Computed values

Q: What does PBE+D3(BJ) give for the point defect V_Se⁰ in ZrSSe (space group P-6m2) (24-atom cell)?
A: The mean outward relaxation of the nearest neighbours around the defect is 0.228 angstrom and the largest displacement of a host atom is 0.528 angstrom.

Q: What does PBE give for the ScAl2P3 (11-20) surface (space group P-6m2) (7.2 Å film)?
A: The work function is 4.8 eV.

Q: What does PET-MAD-S 1.6 (machine-learned potential) give for GaAlAsP (space group I2_12_12_1)?
A: The average volume per atom is 22 Å³/atom.

Q: What does r2SCAN give for MgZnSnO4 (space group Pmc2_1) (remark: doubtful: it includes the strain energy of another functional's geometry)?
A: The formation energy is -2.1 eV per atom.

Task: estimate the PBE result for a (11-20) film of TiS (about 8 Å thick, with Se for the outermost S).
Answer: density of electronic states g(E) within roughly 0.2 eV on either side of the Fermi level 0.686 states/eV per atom, spin polarization around the Fermi energy 28.31 % and maximum atom-resolved spin moment 0.906 μ_B

Q: What does LDA give for the RhPt (110) surface (space group P4/mmm) (3.8 Å film) (remark: doubtful: it includes the strain energy of another functional's geometry)?
A: The E_surf is 2.7 J/m^2.

Task: estimate the MACE-MPA-0+D3(BJ) (machine-learned potential) result for Hf2ZrS2Se4 (space group Cm).
Answer: isotropic shear modulus μ (Hill approximation) 25.92 GPa and Young's modulus E in the Hill approximation 62.64 GPa

Task: estimate the PBEsol result for the TaNbCN (11-20) surface (space group R3m) (6.3 Å film).
Answer: work function 4.0 eV

Q: What does PBE give for the Cd2V2O7 (110) surface (space group C2/m) (16.6 Å film)?
A: The mean distance to the closest neighbouring atom is 1.814 angstrom, the film thickness t from the outermost nuclear positions is 15.58 angstrom and the smallest interatomic separation is 1.699 angstrom.

Q: What does PBEsol+D3 give for Ga4TeSe3 (space group P3m1) (remark: doubtful: it includes the strain energy of another functional's geometry)?
A: The formation energy is -0.5 eV per atom.

In the lab, AlN (P63mc) shows an ionisation energy of 9.5 eV (air-exposed epitaxial film, unchanged after sputter and anneal, synchrotron ARUPS).
Task: estimate the SCAN result for the AlN (10-10) surface (5.4 Å film).
Answer: ionization potential 5.9 eV

Task: estimate the PBE result for the HfZr2N3 (001) surface (space group I4/mmm) (20.6 Å film).
Answer: E_surf 1.4 J/m^2